Relaxed structures from a DFT study of the reaction SiH4* → SiH3* + H* on Mo(110) precovered with 6.2 I per nm²

They can include metastable forms and reference structures, such as a clean host or a free molecule. Learned potentials proposed many of the starting structures, and made any amorphous part.

A slab (I7Mo64), relaxed in rev-vdW-DF2 with the first 32 atoms held:
71
Lattice="10.9074 0 0 -3.6358 10.2836 0 0 0 25" pbc="T T F"
Mo 0 0 6
Mo 2.727 0 6
Mo 5.454 0 6
Mo 8.181 0 6
Mo -0.909 2.571 6
Mo 1.818 2.571 6
Mo 4.545 2.571 6
Mo 7.272 2.571 6
Mo -1.818 5.142 6
Mo 0.909 5.142 6
Mo 3.636 5.142 6
Mo 6.363 5.142 6
Mo -2.727 7.713 6
Mo 0 7.713 6
Mo 2.727 7.713 6
Mo 5.454 7.713 6
Mo 0.909 1.285 8.226
Mo 3.636 1.285 8.226
Mo 6.363 1.285 8.226
Mo 9.089 1.285 8.226
Mo 0 3.856 8.226
Mo 2.727 3.856 8.226
Mo 5.454 3.856 8.226
Mo 8.181 3.856 8.226
Mo -0.909 6.427 8.226
Mo 1.818 6.427 8.226
Mo 4.545 6.427 8.226
Mo 7.272 6.427 8.226
Mo -1.818 8.998 8.226
Mo 0.909 8.998 8.226
Mo 3.636 8.998 8.226
Mo 6.363 8.998 8.226
Mo 1.808 2.578 10.405
Mo 3.642 5.13 10.448
Mo -3.622 10.282 10.448
Mo 5.444 0.007 10.459
Mo 8.182 0.004 10.469
Mo -0.911 2.59 10.468
Mo 4.56 2.563 10.473
Mo 7.288 2.562 10.461
Mo 0.89 5.137 10.468
Mo 6.366 5.139 10.475
Mo 9.073 5.154 10.475
Mo -2.723 7.71 10.475
Mo 0.013 7.701 10.461
Mo 2.723 7.71 10.469
Mo 5.439 7.723 10.452
Mo -0.896 10.272 10.473
Mo 3.553 1.344 12.534
Mo 3.586 9.034 12.546
Mo 0.885 1.29 12.644
Mo 9.146 1.268 12.555
Mo 0.049 3.822 12.565
Mo 5.518 3.826 12.577
Mo 2.715 3.878 12.644
Mo 1.853 6.38 12.555
Mo 7.201 6.477 12.567
Mo -1.768 8.948 12.577
Mo 4.538 6.414 12.742
Mo 6.373 9.008 12.742
Mo 6.373 1.295 12.754
Mo 8.186 3.868 12.759
Mo -0.918 6.419 12.759
Mo 0.903 8.986 12.754
I 4.639 0.576 14.955
I 8.162 1.996 15.011
I 4.194 4.463 14.974
I 8.211 5.763 15.004
I 0.839 7.065 15.011
I 4.673 8.265 14.968
I -2.81 9.983 14.974
